DFT results

amorphous oxide of In and Zn in the atomic ratio 1:3, O atom (bonded to 1 In and 3 Zn; 3.15 Å from the defect) at an O vacancy holding one H (charge +1; as H on metal; the missing O was bonded to 1 In and 3 Zn; nearest metals Zn at 1.9 Å, Zn at 1.9 Å, Zn at 2.5 Å, In at 2.7 Å and In at 3.3 Å) | HSE06 on r2SCAN geometries (remark: such values missed their lab check; a learned potential made the glass; the structure isn't a minimum in HSE06) | ¹⁷O QCC (C_Q) -3.17 MHz
second transition state in the aqueous cleavage of the Ta-O bond of TaO(OH)2-OTaO(OH)2 (a cluster model of Ta2O5) by HF2⁻ with NH4⁺, 3 further explicit waters, etchant at 1 mol/L, its parts already together, a path on which the metal first binds the new group; at this point: Ta-F forms | B3LYP-D4/C-PCM | Ta–O distance to the leaving group 1.866 Å | modulus of the imaginary frequency ω_i 87 cm⁻¹ | forming Ta–F bond distance 3.366 Å | bond angle between the attacking and departing groups 67 deg
cubic AlNi (space group Pm3̄m), random distribution of aluminum vacancies, concentration 24% on the aluminum sublattice, 11.8 per 100 sites overall, frozen ions, orientationally averaged | LDA + Kubo-Greenwood on PBEsol geometries (remark: not checked against measurements; many defects may have changed form on relaxing; not fully relaxed) | residual electrical resistivity 49.5 μΩ cm | ρ_res/c (c = defect concentration) 4.2 μΩ cm per % of sites
hexagonal TiB₂ (space group P6/mmm), molybdenum impurity atoms dissolved, chemical-potential range limited by precipitation of the pure elements or by vacancies forming spontaneously, without other compounds as competing phases | optB86b-vdW on r2SCAN geometries (remark: not checked against measurements; may not be converged with the cell's size; this route is in doubt) | Q_int (equilibrium, Ti-rich, from the most stable site) 11.45 eV | Q_int (equilibrium, B-rich, from the most stable site) 14.74 eV
bare β-Ga₂O₃ (010) surface, O atom (in C5HF6O2; bonded to C; accepting an H bond from O) of reacted hexafluoroacetylacetone (enol) (split into C5HF6O2 (on Ga and O) and H (on O)), adsorbed at a surface density of 0.73 × 10¹⁴ per cm² | PBEsol ΔSCF on r2SCAN+rVV10 geometries (remark: not checked against measurements; the surface is metastable, as it has a lower form; other products may be lower) | core-level O 1s binding-energy shift (relative to O bonded to C in gaseous Hhfac) -1.36 eV
wurtzite GaN with Sc on 16.7% of the cation sites, stress-free, one quasi-random Ga40Sc8N48 cell | r²SCAN (remark: the same calculation in r2SCAN+rVV10 missed its lab check) | ε_∞ perpendicular to c 5.58 | electronic dielectric constant along [0001] 5.73
cubic AlRu (space group Pm3̄m), cobalt impurity atoms dissolved, chemical-potential range limited by precipitation of the pure elements or by vacancies forming spontaneously, without other compounds as competing phases | RPBE on r2SCAN geometries (remark: the same calculation in r2SCAN missed its lab check; this route is in doubt) | activation energy for Ru-vacancy-mediated diffusion at equilibrium under Ru-rich conditions, referenced to the most stable site 3.67 eV | activation energy for Al-vacancy-mediated diffusion at equilibrium under Ru-rich conditions, referenced to the most stable site 5.65 eV | activation energy for Ru-vacancy-mediated diffusion at equilibrium under Al-rich conditions, referenced to the most stable site 2.41 eV | activation energy for Al-vacancy-mediated diffusion at equilibrium under Al-rich conditions, referenced to the most stable site 9.45 eV
beta-Si₃N₄, Rh_Si defect, q = +1 | r²SCAN | Bader charge on a single N atom at 1.8 Å from the defect centre -1.61 e | mean Bader charge on 3 N atoms at 1.9 Å from the defect centre -1.78 e | Bader charge on a single N atom at 2.7 Å from the defect centre -2.25 e | Bader charge on a single Si atom at 2.9 Å from the defect centre 3.08 e | mean Bader charge on 2 Si atoms at 3.0 Å from the defect centre 3.09 e | mean Bader charge on 3 Si atoms at 3.1 Å from the defect centre 3.09 e
otherwise H-covered silicon(001)-2×1, strained by −3.0% in-plane, reaction Cl* + H* → HCl(g) (recombinative desorption) at neighbouring atoms of two dimers in one row (Si-Cl and Si-H), A = 2.22 nm² per surface cell | r2SCAN+rVV10 (remark: the saddle may be that of another motion) | zero-point energy correction to the activation energy -0.05 eV
Mo(110) (bare) against a-Si₃N₄ terminated by NH₂ at 4.3 per nm² and NH at 4.3 per nm², initial uptake of MoCl5 after the inhibitor aniline (100 Pa; a full layer wherever it stays), P_prec = 10 Pa | transition-state theory on rev-vdW-DF2//r2SCAN+rVV10 (no better than guessing on published processes) (remark: this method missed its lab check on sticking probabilities; first steps on ideal surfaces, not a film's selectivity; one patch of a glass that a learned potential made; the slab has a lower form; this approach missed its lab check on selectivity; uptake on Si3N4 may be too high) | log10 of the uptake selectivity for Mo(110) over Si₃N₄ (ratio of rates) at 400 °C -2.8
the reaction CH3CH2CH2CH2* → CH3CH2CH2CH* + H* on Pt(111) | harmonic transition-state theory on r2SCAN+rVV10//rev-vdW-DF2 (remark: the same calculation in rev-vdW-DF2 missed its lab check on barriers) | log10 k_f(200 °C) in s⁻¹ 7.0 | log10 k_f(300 °C) in s⁻¹ 8.1 | log10 k_f(400 °C) in s⁻¹ 8.8 | log10 of the reverse rate constant in s⁻¹ at 300 °C, per site at unit coverages 6.1
amorphous mixed oxide of indium, gallium and zinc in the atomic proportions 4:2:3, O atom (neighbours Ga at 1.92 Å (which has 3 O), Ga at 1.92 Å (4 O), Zn at 1.99 Å (4 O), In at 2.36 Å (6 O); 2.85 Å from the defect) at an O vacancy holding one H (charge -1; as H on metal; the missing O was bonded to 1 In, 1 Ga and 2 Zn; nearest metals Ga at 1.7 Å, Zn at 2.1 Å, In at 2.5 Å, Zn at 2.9 Å and Zn at 3.5 Å) | HSE06 on r2SCAN geometries (remark: such values missed their lab check; a learned potential made the glass; it may ionize in a larger cell; metals trap two of the electrons, and in HSE06 such forms are almost never as stable as charge +1) | ¹⁷O QCC (C_Q) 4.53 MHz | asymmetry parameter η of the electric field gradient tensor 0.72
bare Ru(0001), inhibitor layer of pivalic acid (bound by tBuCOOH → C5H9O2* + ½ H2), 1.57 nm² cell | rev-vdW-DF2//r2SCAN+rVV10 (remark: r2SCAN+rVV10 missed its lab check on layers' densities and losses) | θ_sat, until sites run out or further molecules gain over 1.3 eV less than the first 3.8 molecules per nm²
SiH₃CH₂CHCH₂ on δ-Ni₂Si(100), Ni-terminated, in the b < a < c axis setting | detailed balance with unit sticking on optB88-vdW//rev-vdW-DF2 (remark: the same calculation in rev-vdW-DF2 missed its lab check on binding energies) | log10 k_des(200 °C) in s⁻¹ -8.3 | log10 k_des(300 °C) in s⁻¹ -3.5 | log10 k_des(400 °C) in s⁻¹ -0.2
Ge(100)-(2×1), with one H on each dimer atom, reaction Ge-H* + MoO2Cl2 → Ge-Cl* + MoHO2Cl (ligand's swap with surface hydrogen), 1.28 nm² cell | HSE06-D3(BJ)//r2SCAN+rVV10 (remark: not checked against measurements) | energy barrier measured from the adsorbed state 0.83 eV | transition state energy with respect to the isolated reactants 0.16 eV | reverse activation barrier measured from the adsorbed final state 0.29 eV | ΔE‡_overall, largest rise from any state to a subsequent one, desorption step included 1.22 eV
gaseous Mo(CO), name: carbonylmolybdenum | r2SCAN-D4//ωB97X-D3(BJ) (remark: not checked against measurements; not a one-electron transition, so may not be a spectrum's first strong band) | VEA 0.74 eV